formula; case; method; remark; result
W(110), with half a layer of O in threefold hollows (2×1); "C atom (in C6H18N3Ti; bonded to 3 H and N; one of 6 alike) of the adsorbed product of the step Ti(NMe2)4 → Ti(NMe2)3* + NMe2*, coverage 0.88 per nm²"; PBEsol ΔSCF on r2SCAN+rVV10 geometries; "its lab check passed, but had no case like this; the product may have lower forms"; C 1s BE (vs. EF, one-point calibration to experiment) 285.14 eV
hydroxyl-covered m-HfO2(-111) with terminal OH at 2.3/nm², bridging OH at 2.3/nm² and H2O at 2.3/nm²; "C atom (in C6H18N3Zr; bonded to 3 H and N; one of 6 alike) of the adsorbed product of the step O-H* + Zr(NMe2)4 → O-Zr(NMe2)3* + HNMe2, coverage 0.76 × 10¹⁴ cm⁻²"; HSE06 ΔSCF on r2SCAN+rVV10 geometries; "its lab check passed, but had no case like this; the product may have lower forms"; binding energy Eb of the carbon 1s level with respect to the vacuum level of the surface without adsorbates (calibrated to one measured line) 290.48 eV
α-cristobalite SiO2 (101) with silanol number αOH = 4.9 nm⁻² (single silanols); "C atom (in a molecule with no bond to the surface; bonded to 3 H and N; one of 2 alike) of intact adsorbed Me2NNH2, coverage 0.61 × 10¹⁴ cm⁻²"; r2SCAN ΔSCF on r2SCAN+rVV10 geometries; its lab check passed, but had no case like this; binding energy Eb of the carbon 1s level with respect to the vacuum level of the surface without adsorbates (calibrated to one measured line) 291.92 eV
pristine (-111) facet of m-ZrO2; "C atom (in CH3Cl2Si; bonded to 3 H and Si) of reacted SiMeCl3 (split into CH3Cl2Si (on O and Zr) and Cl (on Zr)), coverage 0.75 × 10¹⁴ cm⁻²"; HSE06 ΔSCF on r2SCAN+rVV10 geometries; "its lab check passed, but had no case like this; other products may be lower"; binding energy Eb of the carbon 1s level with respect to the vacuum level of the surface without adsorbates (calibrated to one measured line) 290.03 eV
bare Ge(100), with buckled dimers (p(2×2)); "C atom (in C6H18N3Sn; bonded to 3 H and N; one of 6 alike) of reacted Sn(NMe2)4 (split into C6H18N3Sn (on Ge) and C2H6N (on Ge)), coverage 0.78 per nm²"; r2SCAN ΔSCF on r2SCAN+rVV10 geometries; "its lab check passed, but had no case like this; other products may be lower"; binding energy Eb of the carbon 1s level with respect to the vacuum level of the surface without adsorbates (calibrated to one measured line) 290.41 eV
bare TiN(100); "C atom (bonded to H and C, and to Ti of the surface; one of 2 alike) of intact adsorbed C2H2, coverage 0.86 per nm²"; PBEsol ΔSCF on r2SCAN+rVV10 geometries; its lab check passed, but had no case like this; C 1s BE (vs. EF, one-point calibration to experiment) 282.48 eV